DFT results

iron nickel palladium boride (Fe4NiPd3B8) in Cm by r2SCAN → energy of mixing from FeNiB2 and FePdB2 in the Pmn21 structure 21.25 meV/atom